r²SCAN predicts that the (001) surface plane of Hf3C2N (Immm, #71) (top layer a half layer of HfN, then HfC) has a surface relaxation Δz of the outer N atoms (relative to the slab center, outward positive) of -0.17 Å and a surface relaxation Δz of the outer Hf atoms (relative to the slab center, outward positive) of -0.23 Å.
r²SCAN with HSE06 band edges gives N on O's site in SrCuSbOSe2 (P21/m) an acceptor ionization energy (0/−) of 0.06 eV and a (0/−) defect level below the bottom of the conduction band of 1.81 eV.
r²SCAN+rVV10 gives Cu2VS4 (P-42m, #111) a net magnetic moment of the monolayer of 0.95 μB per formula unit, a layer thickness z_max − z_min from atomic coordinates of 2.46 Å, a monolayer strain on release from the crystal of 0.0 %, a centre-to-centre layer separation in the crystal of 4.96 Å and a minimum interlayer atom–atom distance of 3.56 Å.
r²SCAN predicts that the (0001) surface plane of ordered Sr0.5Ca0.5CuAs (P-3m1, #164) (top layer a half layer of Ca, then CuAs) (remark: The ionisation energy lies outside the usual range, so it may be wrong) has a workfunction of 1.61 eV.
r²SCAN predicts that the (001) surface of CoRh2Se4 (C2/m) (ending in half a plane of Rh over Se) has an average surface energy of the two slab faces of 0.94 J m⁻² and a tensile surface stress averaged over both faces and all in-plane directions of 1.3 N/m.
r²SCAN+rVV10 gives the (111) surface plane of antiperovskite Sr3PbO (Pm-3m, #221) (top layer Sr3Pb, then O) a workfunction of 3.17 eV.
r²SCAN predicts that the (100) surface plane of VMnFeSi (F-43m, #216) (top layer MnFe, then VSi) has a workfunction of 4.06 eV.
r²SCAN predicts that hafnium replacing yttrium adjacent to an yttrium-site vacancy in cubic Y2O3 (Ia-3, #206) (remark: the host may rearrange around Hf_Y–v_Y(+1)) has a binding energy (> 0 is attractive) for (Hf_Y-V_Y)• from Hf_Y• + V_Y× of 0.34 eV.
r²SCAN with HSE06 band edges predicts that zirconium replacing yttrium in YAB (YAl3(BO3)4) has a number of unpaired spins in charge state +1 of 0.00, a number of unpaired spins in charge state 0 of 1, a number of unpaired spins in charge state -1 of 0.00, a number of unpaired spins in charge state -2 of 1 and a number of unpaired spins in charge state -3 of 0.00.
HSE06 predicts that Li on Mg's site in Mg3As2 (Ia-3) (remark: further charges may be stable) has an acceptor ionization energy (0/−) of 0.13 eV and a (0/−) defect level below the bottom of the conduction band of 1.92 eV.
HSE06 predicts that a gallium-site vacancy in Sc3GaTe6 (Cmc2_1, #36) has a (+/−) defect level above the top of the valence band of 0.33 eV, a (+/−) defect level below the bottom of the conduction band of 0.72 eV, a (−/3−) defect level above the top of the valence band of 0.62 eV and a (−/3−) defect level below the bottom of the conduction band of 0.43 eV.
HSE06 gives silicon replacing gallium adjacent to a zinc-site vacancy in InGaZnO4 (P2/m, #10) (chemically ordered alloy) a binding energy (> 0 is attractive) for (Si_Ga-V_Zn)′ from Si_Ga• + V_Zn′′ of 0.92 eV.
r²SCAN gives the (001) surface plane of Ca4IrGa3 (Pmm2, #25) (top layer Ca, then Ga and Ga) a workfunction of 2.66 eV.
r²SCAN gives the (10-1) surface plane of Y4Mg3Ru2 (P2/m, #10) (top layer Mg, then YMg) a workfunction of 3.52 eV.
r²SCAN with HSE06 band edges predicts that europium replacing calcium in SrCaSi (Pnma, #62) (under the most favorable growth conditions for the defect) has an energy of formation for net charge +1 with the electron chemical potential at the VBM of -0.24 eV and an energy of formation for net charge 0 with the electron chemical potential at the VBM of -0.04 eV.
PBE0 gives nitrogen replacing oxygen adjacent to scandium replacing zirconium in baddeleyite (ZrO2) (remark: N_O–Sc_Zr(+4) may not be converged) a binding energy (> 0 is attractive) for (N_O-Sc_Zr)•••• from N_O••••• + Sc_Zr′ of 1.46 eV.